CS$_{14}$ (R-3m) (at 3 GPa) was studied in rVV10 (remark: doubtful), where its mean electron effective mass equals 0.46 electron masses.

Se$_2$S (P2$_1$) (-1.2% biaxial strain parallel to (001)) was studied in r²SCAN+D3(BJ) (remark: doubtful: it relaxed to a cell whose proportions differ from the given one's by over 8%), where its mean electron effective mass equals 0.44 electron masses.

Within GLLB-SC, InGa$_5$Al$_2$As$_8$ (C2) is found to have a mean electron effective mass of 0.07 electron masses.

C$_6$H$_7$NO$_3$ (P2$_1$/m) (at 1.5 GPa) was studied in HSE06+D3(BJ), where its mean electron effective mass equals 2.42 electron masses.